DFT results

DFT (r2SCAN) predicts that TiTa2Nb3Sn2 in #5 has a bulk modulus K of 166 GPa.

DFT (r2SCAN) gives LaB3O6 in #173 a bulk modulus K of 144 GPa.

r²SCAN+D3 gives Lu3BS6 in Cmc21 a bulk modulus K of 78 GPa.

DFT (r2SCAN) predicts that GaSiPN4 in R-3 has a bulk modulus K of 232 GPa.